First-principles data

pristine Mo(110), H2 adsorbed, 1.12 nm² surface unit cell | r²SCAN+rVV10 | Δμ per cell on adsorption (positive for positive end outward): 0.07 e Å | work function change upon adsorption: -0.13 eV | zero-point vibrational energy correction to E_ads: 0.08 eV | harmonic ΔS of adsorption at 250 °C and 1 bar: -106 J/(mol K)
dissociative electron ionisation of an isolated NbO(OH)3 molecule giving neutral Nb(OH)3, O⁺ and 2 outgoing electrons | r²SCAN-D4//ωB97X-D3(BJ) (remark: not checked against measurements; a ground state's spin is unsure) | thermochemical threshold Eth(0 K): 21.95 eV
formation of neutral [Ru(C6H5O7)(H2O)3] plus H2O and H⁺ from the [Ru(C6H6O7)(H2O)4]⁺ cation in water, ligand, in any protonation state: citrate | r²SCAN-D4/SMD//B3LYP-D4 with no outer waters and a literature proton hydration energy (remark: the same calculation in ωB97M-V/SMD missed its lab check; the method's mean absolute error on like measurements is 4.0 log units) | pKa (25 °C): -4.2
tungsten nitride W2N (I4_1/amd, No. 141), vacancy-mediated titanium diffusion, substituting for W, as a complex with a vacant W site | RPBE on r²SCAN geometries (remark: the same calculation in r2SCAN missed its lab check; may be off by 1 eV or more, as the host rearranges round the W vacancy; the host's order may not be its lowest) | activation energy of diffusion at a fixed vacancy concentration: 5.15 eV
RuAl (Pm-3m), in biaxial tension in (110), equal strains in the plane, free along its normal | RPBE | mean in-plane Cauchy stress at a biaxial strain of 0.8%: 2.88 GPa | mean in-plane Cauchy stress at a biaxial strain of 2%: 6.76 GPa | mean in-plane Cauchy stress at a biaxial strain of 4%: 12.2 GPa | mean in-plane Cauchy stress at a biaxial strain of 6%: 16.3 GPa
wurtzite Al0.75Sc0.25N with Ga on 16.7% of the cation sites, (0001) film at +1% biaxial strain, one quasi-random Al28Sc12Ga8N48 cell | r2SCAN meta-GGA (remark: the same calculation in r2SCAN+rVV10 missed its lab check) | ion-clamped dielectric constant perpendicular to c: 4.98 | ε∞ (E ∥ c): 5.19
tetragonal (P42/nmc) HfO2 co-doped with Y on 6.25% and Si on 3.12% of the cation sites, with compensating vacancies on 1.56% of the O sites, no applied stress, one SQS realization with cell contents Hf29Y2SiO63 | HSE06 on r²SCAN+rVV10 geometries (remark: not checked against measurements) | computed VBM–CBM gap (counting any defect levels): 6.08 eV
Al(CF3)Cl⁺(g) dissociating from its rearranged geometry to Al(CF3)(g) and Cl⁺(g) | ωB97M-V//ωB97X-D3(BJ) (remark: not checked against measurements) | fragmentation energy at 0 K: 9.91 eV
dicobalt hexacarbonyl tert-butylacetylene adsorbed on hydroxylated bixbyite Y2O3(111), with 3.1 bridging OH per nm², coverage 0.52 per nm², intact | r²SCAN+rVV10 | largest change in Co-Co bond length on adsorption: 0.022 Å
the aqueous conversion of [Ga(HP2O7)(OH)(H2O)3]⁻ (octahedral, singlet, ligand bound by 2 phosphoryl O, protonated at phosphoryl O) to [Ga(HP2O7)(OH)(H2O)2]⁻ (trigonal bipyramidal, singlet, ligand bound by 2 phosphoryl O, protonated at phosphoryl O), balanced by liquid water; ligand, in any protonation state: pyrophosphate | LC-ωPBE-D3(BJ)/SMD//B3LYP-D4 with no outer waters (remark: not checked against measurements) | standard free energy change ΔG° at 25 °C: 1.6 kJ/mol
a-Al2O3 with an OH site density of 7.2 sites/nm², reaction Mo(CO)6 → Mo(CO)5* + CO at a full inhibitor layer of pivalic acid (bound by tBuCOOH + OH* → C5H9O2* + H2O; 3.6 per nm²), less one molecule per cell,, 1.11 nm² supercell, gas pressure 10 Pa | transition-state theory on rev-vdW-DF2//r²SCAN+rVV10 (remark: not checked against measurements; one patch of a glass that a learned potential made; the slab has a lower form; with estimated vibrations) | log10(k/s⁻¹) from the adsorbed state at 250 °C: -8.6
amorphous In-Ga-Zn oxide (In:Ga:Zn = 5:1:3), O atom (bonded to 2 In and 2 Zn; 3.57 Å from the defect) at interstitial H (charge -1; as a hydroxyl; nearest metals Ga at 2.4 Å, Ga at 2.6 Å, Zn at 2.6 Å, In at 2.7 Å and In at 2.8 Å) | HSE06 on r²SCAN geometries (remark: such values missed their lab check; a learned potential made the glass; it may ionize in a larger cell; metals trap two of the electrons, and in HSE06 such forms are almost never as stable as charge +1; includes a lasting rearrangement of the glass) | oxygen-17 quadrupolar coupling C_Q: 2.62 MHz